Calculated properties

With SevenNet-0 (machine-learned potential), we obtain for MnIrCoAl (space group F-43m) a speed of sound (longitudinal, polycrystalline) of 4.903 km s⁻¹, a v_t (polycrystal) of 1.875 km s⁻¹ and a Θ_D (elastic) of 269.1 K.
Calculations on a substitutional F impurity at the O site in Ba2SrRuO6 (space group R-3, rhombohedral) (1/18 substitution) with SevenNet-l3i5 (machine-learned potential) (remark: not the ground state) yield a substitution energy E_sub of -2.57 eV.
With AM05, we obtain for VInO3 (space group R3c, rhombohedral) a mean density of states in a window of roughly ±0.4 eV centred on E_F of 0.546 states/eV per atom, a spin polarization ratio near the Fermi energy of 98.25 % and a maximum site-projected spin moment of 1.823 μ_B.
With HISS, we obtain for HMnOCl (space group Cmc21, orthorhombic) a calculated largest eigenvalue gap in the neighborhood of the Fermi level of 5.411 eV, a calculated energy of the lowest unoccupied state relative to the highest occupied state of 5.411 eV and a maximum site-projected spin moment of 4.456 μ_B.